DFT results

formula & symmetry & case & functional & DOS within ~0.4 eV of EF [states/eV per atom] \\
\hline
Nb4AlC3 MAX phase & - & Mo-on-Nb substitution (3-fold site), 4.17% Mo-doped & rev-vdW-DF2 & 0.322 \\
monoclinic Hf4Ta2Al3C3 & C2/c, no. 15 & neutral C vacancy (site 1 of 2), 24-atom simulation cell & PBEsol & 0.469 \\